First-principles data

- AlGaO<sub>6</sub>Sc<sub>2</sub> (space group R-3): DFT (r2SCAN) elastic Debye temperature 690.0 K
- Ag<sub>7</sub>Au<sub>5</sub> (space group Pmm2), point defect Va<sub>Ag</sub><sup>0</sup> (site 2 of 5), periodic cell with 36 atoms: DFT-PBEsol density of states within about 0.4 eV of the Fermi level 0.281 states/eV per atom
- Ge<sub>2</sub>Mg<sub>2</sub>P<sub>3</sub>Sb (space group C2): SevenNet-l3i5 (machine-learned potential) volume 24.7 Å³/atom
- HfIn<sub>2</sub> (space group P4/mmm): hybrid DFT (HSE06) density of states within about 0.4 eV of the Fermi level 0.576 states/eV per atom
- Fe<sub>4</sub>MnNi<sub>4</sub>Pt (space group P4mm): DFT (r2SCAN) (remark: doubtful) volume 12.0 Å³/atom
- ZrCo3Si2 (space group C2/m), neutral Si vacancy (7-fold site), 36-atom cell: r²SCAN+rVV10 (remark: doubtful: the cells may be in different spin or electronic states, so their differences needn't come from the stated change) density of states within about 0.4 eV of the Fermi level 0.648 states/eV per atom
- HfSc<sub>5</sub>Zn<sub>6</sub>, (010)-oriented film, approx. thickness: 14 Å, orientation: {110} (parent cubic basis): DFT-PBEsol lattice constant a 4.656 Å, lattice constant b 6.571 Å, mean distance to the nearest neighbour 2.821 Å, height between the outermost atoms 11.73 Å
- PbSnSe2 (space group R-3m), Br substituting for Se (next to 6 Pb), 1 in 16: optB86b-vdW (remark: doubtful: it includes the strain energy of another functional's geometry) substitution energy -0.20 eV
- Ag<sub>3</sub>Ga<sub>2</sub>Zn<sub>3</sub> (space group C2/m), (010)-oriented surface, 5.1 Å thin film: DFT (r2SCAN) work function 4.12 eV
- NbPd<sub>6</sub>Zn (space group P4/mmm): DFT (r2SCAN) lattice constant a 3.921 Å, lattice constant c 7.759 Å, density 11.09 g/cm³, mean distance to the nearest neighbour 2.752 Å, mean distance from Nb to its 12 nearest neighbours 2.755 Å
- YAu2Si2 (space group I4/mmm): DFT (r2SCAN) density of states within about 0.4 eV of the Fermi level 0.234 states/eV per atom
- scheelite-type BaO<sub>4</sub>W (space group I4<sub>1</sub>/a): DFT (r2SCAN) volume 16.9 Å³/atom
- BaSnO3 (space group R-3), (11-20) surface, 8.5 Å film: hybrid DFT (HSE06) surface energy 0.69 J/m2
- stibnite-type Bi<sub>2</sub>S<sub>3</sub>: rev-vdW-DF2 hole mass (harmonic mean over directions) 1.634 m_e
- Al<sub>2</sub>Cu<sub>4</sub>Y (space group I4/mmm), point defect Ni<sub>Cu</sub>, site fraction 1/16: DFT (r2SCAN) substitution energy -0.23 eV
- Mo<sub>5</sub>Nb<sub>6</sub>Pt (space group Immm), (001)-oriented surface, 13.5 Å thin film: HSE12 density of states within about 0.2 eV of the Fermi level 0.499 states/eV per atom
- BaP<sub>2</sub>Pd<sub>2</sub>Sr (space group P-3m1), point defect Se<sub>P</sub>, site fraction 1/8: BEEF-vdW density of states within about 0.4 eV of the Fermi level 0.528 states/eV per atom
- As<sub>2</sub>CoRhS<sub>2</sub> (space group P2<sub>1</sub>): DFT (r2SCAN) (remark: doubtful) mean electron mass 3.59 m_e
- Hf<sub>4</sub>N<sub>5</sub>Nb (space group I4/m): hybrid DFT (HSE06) (remark: doubtful: it includes the strain energy of another functional's geometry) energy of formation -1.65 eV/atom
- Bi2SSeCl2 (space group Cm): HSE06+D3 volume 29.6 Å³/atom
- MgMnSn (space group P4/nmm), point defect Zn<sub>Mg</sub>, site fraction 1/8: SevenNet-0 (machine-learned potential) substitution energy 0.19 eV
- Mg<sub>2</sub>O<sub>6</sub>SbSc (space group R3), point defect Va<sub>Mg</sub><sup>0</sup> (site 2 of 2), periodic cell with 40 atoms: DFT (r2SCAN) mean outward shift of the defect site's first shell of neighbours 0.174 Å, largest shift of a host atom 0.215 Å
- CsH (space group P63/mmc), (10-10) surface, 7.4 Å film: DFT (LDA) surface energy 0.24 J/m2
- GaRhZn<sub>2</sub> (space group P4/mmm), point defect Co<sub>Rh</sub>, site fraction 1/8: r²SCAN+SOC density of states within about 0.4 eV of the Fermi level 0.400 states/eV per atom
- Cd<sub>2</sub>SSe<sub>4</sub>Zn<sub>3</sub> (space group C2), (100)-oriented surface, 13.7 Å thin film: DFT-PBEsol ionization energy 5.51 eV
- SrSn2Te3 (space group C2/m), (010) surface, 20.5 Å film: DFT (LDA) surface energy 0.57 J/m2
- CuGe<sub>2</sub>Mg<sub>2</sub>Ni (space group Ibam), (010)-oriented surface, 6.2 Å thin film: r²SCAN+rVV10 surface energy 1.03 J/m2
- AlCu<sub>2</sub>Pt<sub>4</sub>Ru (space group P4/mmm), point defect Al<sub>Cu</sub><sup>0</sup> (next to 4 Al and 8 Pt), 32-atom cell, chemical potentials of the pure elements: SOGGA (remark: doubtful: it includes the strain energy of another functional's geometry) defect formation energy -1.64 eV
- Ba<sub>2</sub>SrZn (space group P4/mmm), point defect Sr<sub>Ba</sub><sup>0</sup>, 32-atom cell, chemical potentials of the pure elements: PET-OMat-S (machine-learned potential) defect formation energy 0.03 eV
- NiSc<sub>3</sub>Zn<sub>2</sub> (space group Cmmm), (100)-oriented surface, 11.6 Å thin film: HISS density of states within about 0.2 eV of the Fermi level 0.537 states/eV per atom
- Cu3Si (space group Pmmn): DFT-PBEsol lattice constant a 4.077 Å, lattice constant b 5.117 Å, lattice constant c 4.424 Å
- Al<sub>3</sub>Ni (space group Pmmm), point defect Co<sub>Ni</sub>, site fraction 1/8: DFT-PBEsol (remark: doubtful) substitution energy 0.10 eV